Computed values

MgZrSe3 (space group P2_1/m, No. 11)
functional: r²SCAN+rVV10
theoretical smallest direct gap: 0.63 eV

Cu2FeF6 (space group C2/c, No. 15)
functional: HSE06
theoretical smallest direct gap: 2.11 eV
ρ: 3.39 g/cm3

Mg3Fe2Ga4Te12 (space group I-42m, No. 121)
functional: HSE06
theoretical smallest direct gap: 1.16 eV
theoretical energy gap including spin-orbit interaction: 1.13 eV

Zn3Fe2SiS8 (space group Pc)
functional: HSE06
theoretical smallest direct gap: 2.40 eV

SrCaThTe4 (space group P2/m)
functional: HSE06
theoretical smallest direct gap: 2.07 eV

GeSiN2S (space group Cc, No. 9)
functional: r²SCAN+rVV10
theoretical smallest direct gap: 3.86 eV

hexagonal perovskite Ba5Ta4O15
functional: HSE06
theoretical smallest direct gap: 4.67 eV
ρ: 7.96 g/cm3
E_hull (compound itself excluded from the hull): -22 meV per atom

Ba12Fe14O33 (space group I-4, No. 82)
functional: r²SCAN+U
theoretical smallest direct gap: 2.01 eV

In3GaO6 (space group Ia-3, No. 206)
functional: HSE06
theoretical smallest direct gap: 2.83 eV

ScMoO4F (space group Pnma, No. 62)
functional: HSE06
theoretical smallest direct gap: 5.31 eV
ρ: 2.87 g/cm3
E_hull (compound itself excluded from the hull): -4 meV per atom

SrMnRuO5 (space group C2, No. 5)
functional: HSE06
theoretical smallest direct gap: 2.13 eV

Rb6As2TeSe3S4 (space group P21/m)
functional: HSE06
theoretical smallest direct gap: 2.65 eV
ρ: 3.28 g/cm3
E_hull (compound itself excluded from the hull): 23 meV per atom